Simulation summary

Formula & System & Method & Remark & ¹⁷O quadrupole coupling C_Q (eQV_zz/h) [MHz] \\
\hline
amorphous InGaZnO4 (cooled at 3 K/ps) & O atom (bonded to 3 Ga; 2.57 Å from the defect) at an O vacancy holding two H (charge 0; as two H on metals; the missing O was bonded to 3 Ga; nearest metals Ga at 1.6 Å, Ga at 2.1 Å, Ga at 2.8 Å, Ga at 2.9 Å and Zn at 3.3 Å) & LAK on r²SCAN geometries & such values missed their lab check; a learned potential made the glass; includes a lasting rearrangement of the glass & 4.96 \\